At the r²SCAN level, Pt2Ga3 (P-3m1) shows a % change in a per 1% change in cell volume of 0.38 and an axial strain ε_c (%) at a volume strain of 1% of 0.23. At the r²SCAN level, ordered Sn₀.₇₅Ge₀.₂₅O₂ (Immm, No. 71) shows a % change in a per 1% change in cell volume of 0.17, a percent change in lattice parameter b per 1% change in volume of 0.41 and an axial strain ε_c (%) at a volume strain of 1% of 0.42.